HfO2 in Pca21, neutral O vacancy by DFT-r2SCAN => change of the net moment by a vacancy 0.00 μB
Na2SbBr5 in C2, No. 5, neutral V(Br) defect by r²SCAN+rVV10 => change of the net moment by a vacancy 0.00 μB
Ga2AlN3 in Imm2, neutral N vacancy by DFT-r2SCAN => change of the net moment by a vacancy 1 μB
ZrMnIr in Imma, No. 74, neutral V(Ir) defect by DFT-r2SCAN => change of the net moment by a vacancy 0.00 μB
ZnBe3Se4 in I-42m, neutral Se vacancy by DFT-r2SCAN => change of the net moment by a vacancy 0.00 μB
Cs4Na3CaAu8 in Pm, No. 6, neutral V(Na) defect by DFT-r2SCAN => change of the net moment by a vacancy 0.00 μB
RbFeTi3O8 in Cm, No. 8, neutral V(Ti) defect by r²SCAN+U => change of the net moment by a vacancy 2 μB
Mg3Ir2In2 in R-3m, No. 166, neutral V(Mg) defect by DFT-r2SCAN => change of the net moment by a vacancy 0.00 μB
SrAg8Al4 in I4/mmm, neutral Al vacancy by DFT-r2SCAN => change of the net moment by a vacancy 0.00 μB
BaPd2Zn3 in Cmcm, neutral Ba vacancy by r²SCAN+rVV10 => change of the net moment by a vacancy 0.00 μB
Ba2LaRuO6 in C2/m, No. 12, neutral V(O) defect by DFT-r2SCAN => change of the net moment by a vacancy 1.24 μB
Ruddlesden-Popper Sr3Fe2O6, neutral V(O) defect by DFT-r2SCAN => change of the net moment by a vacancy 0.00 μB
CdIn2Ga2P4Se in R3m, No. 160, neutral V(Se) defect by r²SCAN+rVV10 => change of the net moment by a vacancy 0.00 μB
Al2Hf5N3 in R-3m, No. 166, neutral V(N) defect by DFT-r2SCAN => change of the net moment by a vacancy 0.00 μB
ZnSe, neutral V(Se) defect by DFT-r2SCAN => change of the net moment by a vacancy 0.00 μB
Zn2VO4 in P4122, neutral O vacancy by DFT-r2SCAN => change of the net moment by a vacancy 2 μB
Cu2ZnIn2S5 in C2221, No. 20, neutral V(Zn) defect by DFT-r2SCAN => change of the net moment by a vacancy 0.00 μB
Hf2N in Pnnm, neutral N vacancy by DFT-r2SCAN => change of the net moment by a vacancy 0.00 μB
Sr2MnSbO6 in I4/m, neutral Mn vacancy by r²SCAN+U => change of the net moment by a vacancy -7 μB
ScAsS in Pnma, No. 62, neutral V(As) defect by r²SCAN+rVV10 => change of the net moment by a vacancy 0.00 μB
Cu3Ag in P4/nmm, neutral Cu vacancy by DFT-r2SCAN => change of the net moment by a vacancy 0.00 μB
KMgSb in P4/nmm, No. 129, neutral V(Mg) defect by r²SCAN+rVV10 => change of the net moment by a vacancy 0.00 μB
Hg2GeSe4 in I-4, neutral Se vacancy by r²SCANh => change of the net moment by a vacancy 0.00 μB
BaCa3Pb2O8 in Pm, No. 6, neutral V(Pb) defect by DFT-r2SCAN => change of the net moment by a vacancy 0.00 μB